Formula & Space group & Method & Result \\
\hline
trigonal Cs₂Li₅Bi₂ & P3̄m1 & r2SCAN+rVV10 & volume 34 A^3/atom \\
Gd2MgHfO6 & P21/c & HSE06, on the structure from r2SCAN & high-frequency dielectric constant 3.98 \\
LiZr2N3 & P-3m1 & r2SCAN meta-GGA & net magnetization 0.0 μ_B/atom \\
rhombohedral ZrSnO₃ & R3̄ & r2SCAN+rVV10 & ρ 4.97 g cm⁻³; decomposition energy ΔEd (compound minus competing phases) 165 meV/atom; atomisation energy per atom 6.30 eV per atom \\
cubic Ba₄Ir₆O₁₉ & I23 & r2SCAN meta-GGA & ρ 7.94 g cm⁻³; decomposition energy ΔEd (compound minus competing phases) -9 meV/atom; atomisation energy per atom 5.19 eV per atom \\
triclinic Y₃CuO₆ & P1̄ & r2SCAN+U & enthalpy of formation -3.1 eV per atom \\
tetragonal Mg₃TaN₄ & I4/mmm & r2SCAN meta-GGA & rigidity modulus 120 GPa; modulus of elasticity in tension 295 GPa \\
CsW2ReTe3 & P21/m & r2SCAN+rVV10 & ρ 8.79 g cm⁻³; decomposition energy ΔEd (compound minus competing phases) 73 meV/atom; atomisation energy per atom 5.06 eV per atom; total DOS at the Fermi energy 0.41 per eV per atom \\